{"formula": "HfPt2Se3Te3", "sg": "Cm, No. 8", "xc": "rev-vdW-DF2", "⟨d⟩ from the Hf site to its 6 NNs [angstrom]": 2.810}
{"formula": "ThBi", "sg": "P63/mmc, No. 194", "xc": "r²SCAN+SOC", "frequency of the lowest Γ-point optical mode (negative values denote imaginary frequencies) [cm^-1]": 80.89}
{"formula": "C18H15BrF3NO", "sg": "P1, No. 1", "xc": "r²SCAN+D3(BJ)", "remark": "doubtful", "hole effective mass mh* harmonically averaged over directions [m₀]": 4.393}
{"formula": "Zr3Sc3Rh4In6", "sg": "Amm2, No. 38", "case": "at 8 GPa", "xc": "r2SCAN", "unit-cell parameter a [angstrom]": 6.469, "unit-cell parameter b [angstrom]": 12.67, "c [angstrom]": 7.317, "D_calc [g/cc]": 8.355, "average distance from each atom to its closest neighbor [angstrom]": 2.779, "minimum first-shell distance around Sc [angstrom]": 2.719}